r²SCAN gives Ag2Zn(SCN)4 (C2/c, monoclinic) a highest polar longitudinal optical phonon frequency of 2216 cm^-1.

r²SCAN predicts that LaSnSbO6 (P312, trigonal) has a highest polar longitudinal optical phonon frequency of 682 cm^-1.

r²SCAN+U and HSE06 gives NiHfTeO6 (P-31c, trigonal) a highest polar longitudinal optical phonon frequency of 725 cm^-1.

r²SCAN+U and HSE06 gives NiMnP2O7 (C2) a highest polar longitudinal optical phonon frequency of 1219 cm^-1.

r²SCAN gives pseudocubic Si3P4 (P-43m) a highest polar longitudinal optical phonon frequency of 532 cm^-1.

r²SCAN and r²SCAN+rVV10 gives SrIn2Se2S2 (Cccm, orthorhombic) a highest polar longitudinal optical phonon frequency of 332 cm^-1.

r²SCAN predicts that CdZn3Se4 (P-43m) has a highest polar longitudinal optical phonon frequency of 237 cm^-1.

r²SCAN gives BaSrCaSeO6 (F-43m) a highest polar longitudinal optical phonon frequency of 720 cm^-1.

r²SCAN+U and HSE06 predicts that K2Mn(SeO4)2·2H2O (P-1, triclinic) has a highest polar longitudinal optical phonon frequency of 3579 cm^-1.

r²SCAN gives RbLiSO4 (P21/c, monoclinic) a highest polar longitudinal optical phonon frequency of 1217 cm^-1.

r²SCAN predicts that ZnSb2O4 (P42/mbc, tetragonal) has a highest polar longitudinal optical phonon frequency of 717 cm^-1.

r²SCAN predicts that Si(SeO3)2 (P21/c, monoclinic) has a highest polar longitudinal optical phonon frequency of 888 cm^-1.

r²SCAN and r²SCAN+rVV10 predicts that Sr2HfS4 (Pbam, orthorhombic) has a highest polar longitudinal optical phonon frequency of 344 cm^-1.

r²SCAN and r²SCAN+rVV10 gives La3YS6 (R-3, rhombohedral) a highest polar longitudinal optical phonon frequency of 338 cm^-1.

r²SCAN predicts that Hf2TiPt4Sb4 (I-42m, tetragonal) has a highest polar longitudinal optical phonon frequency of 261 cm^-1.

r²SCAN gives Sr2CaMoO6 (P21/c, monoclinic) a highest polar longitudinal optical phonon frequency of 732 cm^-1.